DFT results

When the cesium peroxide (110) surface (space group Cmce) (10.6 Å film) is calculated with LDA (remark: doubtful: it includes the strain energy of another functional's geometry), the surface energy γ is 0.3 J/m².
When the LaRuSi$_{2}$ (010) surface (space group P2$_{1}$/m) (4.1 Å film) is calculated with r2SCAN, the surface energy γ is 1.4 J/m².
When the LaYCrN$_{4}$ (100) surface (space group P2$_{1}$/m) (10.5 Å film) is calculated with MACE-MPA-0 (machine-learned potential), the surface energy γ is 1.1 J/m².
When the Pb$_{4}$SnTe$_{5}$ (110) surface (space group I4/mmm) (9.6 Å film) is calculated with GAM (remark: doubtful: it includes the strain energy of another functional's geometry), the surface energy γ is 0.1 J/m².
We ran LDA on the SrCu$_{2}$AsSb (100) surface (space group P4/nmm) (8.8 Å film) (remark: doubtful: it includes the strain energy of another functional's geometry) and found that its surface energy γ is 0.9 J/m².
When the TiNb (001) surface (space group P4/nmm) (6.4 Å film) is calculated with PET-OMAD-S (machine-learned potential), the surface energy γ is 1.6 J/m².
We ran PBEsol on the CaInO$_{2}$Cl (100) surface (space group C2/m) (5.4 Å film) and found that its surface energy γ is 0.7 J/m².
We ran HSE06 on the Ni3Ti-type TiPt$_{3}$ (0001) surface (4.5 Å film) (remark: doubtful: it includes the strain energy of another functional's geometry) and found that its surface energy γ is 1.9 J/m².